The etch step (*Si)SiCl3 + Cl(g) → *Si• + SiCl4(g) (Cl• breaking the last Si-Si back bond; once the site has reacted with 2 Cl2; Ge in place of one of the site's Si neighbours) on Si(100)-(2×1), with one Cl on each dimer atom (1.18 nm² cell) was studied in r²SCAN+rVV10 (remark: includes the strain of a crowded layer), where its Si-Cl separation at the saddle point (bond formed in the reaction) equals 2.93 Å, its Si-Si distance at the transition state, a bond that the reaction breaks equals 2.63 Å and its lower bound for the TS imaginary mode (magnitude) equals 262 cm^-1.
Within r²SCAN+rVV10, the reaction SiMe3Cl → SiMe3* + Cl* (SiMe3Cl = chlorotrimethylsilane) on bare Mo(110) (1.12 nm² cell) is found to have a d$_{TS}$(Si–Cl) of the bond cleaved in the reaction of 2.39 Å, a lower bound on the saddle-point imaginary frequency of 172 cm^-1 and a zero-point energy correction to the transition-state energy relative to the separated reactants of -0.04 eV.